| crystal | space group | case | functional | remark | result |
|---|---|---|---|---|---|
| GeSiTe3 | P-31m | (10-12) surface | r2SCAN meta-GGA | - | work function φ 4.9 eV |
| Ga24RhCo11 | I4/mmm | - | r2SCAN meta-GGA | - | shear modulus G 68 GPa; E 174 GPa |
| V15TaP64 | C2 | - | r2SCAN meta-GGA | - | total magnetic moment per atom 0.0 μ_B/atom |
| CrIn3O6 | R-3 | - | r2SCAN+U | the magnetic order is undecided | total magnetic moment per atom 0.0 μ_B/atom |
| Mg8In7WF40 | C2 | - | HSE06 hybrid DFT | - | theoretical band-gap energy 1.8 eV |
| Zn2OS | I-42d | - | r2SCAN meta-GGA | - | shear modulus G 39 GPa; E 104 GPa |
| Hg2Mg3Se5 | I-4m2 | - | r2SCAN+rVV10 | - | volumetric mass density 5.31 g/cm3; formation energy ΔE_cp relative to the most competing phases 29 meV/atom; cohesion energy 2.99 eV/atom |
| MoZrSi | Pnma | (210) surface | r2SCAN meta-GGA | - | work function φ 4.3 eV |
| alpha-scandium | - | (10-11) surface | r2SCAN+rVV10 | - | E_surf 1.4 J/m^2 |
| Ga18NiNd4 | I4/mmm | - | r2SCAN meta-GGA | - | bulk elastic modulus 78 GPa |
| SnHfO3 | Pbam | (010) surface | band alignment (HSE06, as a correction to r2SCAN) | - | ΔE_c relative to GaAs (HSE06) 2.18 eV; HSE06 valence band offset (hole barrier) from GaAs -0.20 eV; minimum carrier injection barrier from GaAs at the lowest-energy surface in HSE06 -0.20 eV |
| BiSbS3 | Pnma | start: r²SCAN | G0W0@r2SCAN | - | minimum direct band gap E_g (G0W0 on r2SCAN) 1.69 eV; lowest direct bandgap relative to the fundamental bandgap (one-shot GW from r2SCAN) 0.04 eV |
| Hf24Ge7SiO64 | P-42m | - | r2SCAN meta-GGA | - | ΔE_f -3.3 eV/atom |
| Nb4SiB | P4/mcc | - | r2SCAN meta-GGA | - | total magnetic moment per atom 0.0 μ_B/atom |
| BiRhSm | Pnma | (210) surface | r2SCAN meta-GGA | - | work function φ 3.6 eV |
| NiAs-type scandium monotelluride | - | (10-11) surface | r2SCAN meta-GGA | - | E_surf 0.8 J/m^2 |
| Ti7CrPb8O24 | Pm-3m | - | HSE06 hybrid DFT | - | average volume per atom 12 Å³/atom |
| MoZn3Hg8Te12 | P1 | - | r2SCAN+rVV10 | - | maximum local magnetic moment 2.49 μB; J_s 0.00 T; magnitude of the spin polarisation P at the Fermi energy 0.00 %; E(lowest non-FM order) − E(FM) -11 meV per magnetic atom |
| In4CdAs4S | R3m | P interstitial (P_i) | the study of a defect (r2SCAN+rVV10, against HSE06's band edges) | - | defect formation energy at mid-gap under the most favorable growth conditions 2.24 eV; ΔE_f of the interstitial (E_F at mid-gap, μ of the pure element) 2.24 eV |
| Ga3Nd | P63/mmc | - | r2SCAN meta-GGA | - | bulk elastic modulus 74 GPa |
| CuC2N3H2 | P-1 | - | r2SCAN+rVV10 | - | bulk elastic modulus 39 GPa |
| Pd2Pt3 | I4/mmm | - | r2SCAN meta-GGA | - | ΔE_f 0.0 eV/atom |
| Bi4Se3S3 | Pmc21 | - | r2SCAN+D4 | - | shear modulus G 15 GPa; E 39 GPa |
| AlMnHo | Imma | - | r2SCAN meta-GGA | - | ΔE_f -0.4 eV/atom |